DFT results

aqueous reaction H2O + C6H16OSi4 (SMILES O[Si]12C[SiH]3C[SiH](C[SiH](C3)C1)C2) → C6H18O2Si4 (SMILES C[SiH]1C[SiH]2C[SiH](C1)C[Si](O)(O)C2), non-ionized species at 1 mol·L⁻¹ in pure water, solvent not modeled explicitly by ωB97M-V/SMD//B3LYP-D4 (remark: checked against only a few measurements) → Gibbs free energy change for the reaction at 25 °C -61.4 kJ/mol, reaction electronic energy -88.9 kJ/mol
MoCl5 adsorbed on θ-TaN(0001), with a full layer of NH in the places of the next N, coverage 1.12 per nm², intact by r²SCAN+rVV10 (remark: not checked against measurements; the program warned about an electronic state; an idealized termination) → adsorption energy, defined as E(adsorbate/surface) − E(surface) − E(free adsorbate) -2.09 eV
alpha-Al2O3 [R-3c], Ag on Al's site, charge -1, spin 1/2, about C1 symmetry, nucleus: O with 3 Al at 1.80 to 1.92 Å and 1 Ag at 2.27 Å, 2.27 Å from the atom with the most spin by hybrid DFT (HSE06) → principal component of A(¹⁷O) with the smallest absolute value -8.00 MHz, oxygen-17 hyperfine interaction tensor eigenvalue with the middle absolute value -8.05 MHz, largest-magnitude principal value of the ¹⁷O hyperfine tensor -35.8 MHz, core spin-polarisation contribution to A_iso(¹⁷O) 7.27 MHz
monoclinic hafnia, sulfur-titanium pair (S_O–Ti_Hf), charge +1, spin 1/2, on the O site with 3 Hf at a mean 2.08 Å, about C1 symmetry, nucleus: Ti with 6 O at 1.87 to 2.45 Å and 1 S at 2.32 Å, part of the defect, 2.32 Å from the atom with the most spin by hybrid DFT (HSE06) (remark: transition-metal guests' couplings missed their lab check; this charge is never the stable one) → isotropic hyperfine parameter a for ⁴⁷Ti 0.70 MHz, dipolar hyperfine constant T for ⁴⁷Ti (A∥ = a_iso + 2T) -0.65 MHz
bixbyite indium(III) oxide [Ia3̄], zinc-zinc pair (Zn_In–Zn_In), charge -1, spin 1/2, on the In site with 6 O at a mean 2.18 Å and the In site with 6 O at a mean 2.19 Å, about C1 symmetry, nucleus: Zn with 6 O at 2.07 to 2.25 Å, part of the defect, 2.07 Å from the atom with the most spin by hybrid DFT (HSE06) (remark: this charge is never the stable one) → Voronoi spin population of the atom 0.002 electrons, s-orbital spin population in the atom's PAW sphere -0.006 electrons, site-projected net spin of p character (PAW sphere) -0.004 electrons, d-orbital spin population in the atom's PAW sphere 0.014 electrons
AlAs (F-43m) at a substitutional Be doping level of 3.4×10²⁰ cm⁻³ (Al-site dopant fraction x = 1.56%), periodic charge-neutral doping, pristine r2SCAN lattice constants, SOC not included by DFT (r2SCAN) (remark: not checked against measurements) → hole–dopant scattering potential (rms matrix element × cell volume) for states 0.48 Å⁻¹ apart and 0.13 eV from the band edge 34 eV Å³
SnO [P4/nmm], cleavage on the (001) plane, litharge structure, cut between atomic planes 2.48 Å apart, with Sn outermost on both sides by r²SCAN+rVV10 → decohesion stress at 1.4 Å opening without atomic relaxation 1.70 GPa, decohesion stress at 1.9 Å opening without atomic relaxation 1.36 GPa, decohesion stress at 2.6 Å opening without atomic relaxation 0.84 GPa, decohesion stress at 3.6 Å opening without atomic relaxation 0.38 GPa
RP Ca₅Zr₄O₁₃, sp. gr. Cmc21, zero external stress, indexed on the ideal Ruddlesden-Popper cell, b ≥ a by DFT-LDA (remark: the same calculation in r2SCAN+rVV10 missed its lab check) → soft-mode frequency along the a axis 209 cm⁻¹, soft-mode frequency ωs in the b direction 209 cm⁻¹, frequency of the soft mode polarized along c 98 cm⁻¹, relative contribution of the soft mode to the lattice dielectric constant along a 0.11, relative contribution of the soft mode to the lattice dielectric constant along b 0.11, c-axis soft-mode contribution normalized to the c-axis ionic dielectric constant 0.29